Simulation summary

compound; case; method; remark; result
gaseous AsFBr⁻; anion of: bromofluoroarsenic; ωB97M-V//ωB97X-D3(BJ); a ground state's spin is unsure; spin degeneracy of the electronic ground state 1
gaseous ReI(CO)5; -; ωB97M-V//PBE0-D3(BJ); -; ground-spin-state multiplicity 1
gaseous Mo(PMe3)⁻; anion of: (trimethylphosphine)molybdenum; ωB97M-V//ωB97X-D3(BJ); -; spin degeneracy of the electronic ground state 6
gaseous GaFBr⁺; cation of: bromofluorogallium; ωB97M-V//ωB97X-D3(BJ); -; spin degeneracy of the electronic ground state 1
gaseous IrS3⁺; rearranged, cation of: iridium trisulfide; ωB97M-V//ωB97X-D3(BJ); "spin-contaminated; lacks the spin-orbit correction"; spin degeneracy of the electronic ground state 1
gaseous MoCp2(OMe)⁺; cation of: bis(cyclopentadienyl)(methoxo)molybdenum; ωB97M-V//ωB97X-D3(BJ); -; spin degeneracy of the electronic ground state 1
gaseous FeBr2(CO)2⁺; cation of: dibromodicarbonyliron; ωB97M-V//ωB97X-D3(BJ); a ground state's spin is unsure; spin degeneracy of the electronic ground state 6
gaseous ReS⁻; anion of: rhenium monosulfide; ωB97M-V//ωB97X-D3(BJ); -; spin degeneracy of the electronic ground state 5
gaseous InMe(dmae)⁺; cation of: (2-dimethylaminoethoxo)(methyl)indium; ωB97M-V//ωB97X-D3(BJ); -; spin degeneracy of the electronic ground state 1
gaseous Ni(C2H5)Cp; -; ωB97M-V//ωB97X-D3(BJ); -; ground-state spin degeneracy 2S+1 1
gaseous HfO(OH)⁺; cation of: hydroxooxohafnium; ωB97M-V//ωB97X-D3(BJ); -; spin degeneracy of the electronic ground state 1
gaseous Rh(acac)(cod)⁺; cation of: (acetylacetonato)(1,5-cyclooctadiene)rhodium; ωB97M-V//ωB97X-D3(BJ); -; spin degeneracy of the electronic ground state 2
gaseous RuI2(CO)3; name: tricarbonyldiiodoruthenium; ωB97M-V//ωB97X-D3(BJ); -; spin degeneracy of the electronic ground state 1
gaseous IrH2⁺; cation of: iridium dihydride; ωB97M-V//ωB97X-D3(BJ); -; spin degeneracy of the electronic ground state 3
gaseous AsH(NH2)⁻; anion of: amidohydridoarsenic; ωB97M-V//ωB97X-D3(BJ); -; spin degeneracy of the electronic ground state 1
gaseous As(OMe)⁻; anion of: methoxoarsenic; ωB97M-V//ωB97X-D3(BJ); -; spin degeneracy of the electronic ground state 2
gaseous RhCp2⁻; anion of: bis(cyclopentadienyl)rhodium; ωB97M-V//ωB97X-D3(BJ); -; spin degeneracy of the electronic ground state 3
gaseous CoCp2⁻; anion of: bis(cyclopentadienyl)cobalt; ωB97M-V//ωB97X-D3(BJ); -; spin degeneracy of the electronic ground state 3
gaseous InEt(hmds)⁺; cation of: (bis(trimethylsilyl)amido)(ethyl)indium; ωB97M-V//ωB97X-D3(BJ); -; spin degeneracy of the electronic ground state 1
gaseous RuCl2(NH2)⁺; cation of: amidodichlororuthenium; ωB97M-V//ωB97X-D3(BJ); -; spin degeneracy of the electronic ground state 3
gaseous Mo(Me-amd)2⁻; rearranged, anion of: bis(N,N'-dimethylacetamidinato)molybdenum; ωB97M-V//ωB97X-D3(BJ); the ion is at best metastable; spin degeneracy of the electronic ground state 2
gaseous NiS⁺; cation of: nickel monosulfide; ωB97M-V//ωB97X-D3(BJ); -; spin degeneracy of the electronic ground state 4
gaseous WHF3⁻; anion of: trifluorohydridotungsten; ωB97M-V//ωB97X-D3(BJ); a ground state's spin is unsure; spin degeneracy of the electronic ground state 2
gaseous ReS2⁻; anion of: rhenium disulfide; ωB97M-V//ωB97X-D3(BJ); -; spin degeneracy of the electronic ground state 3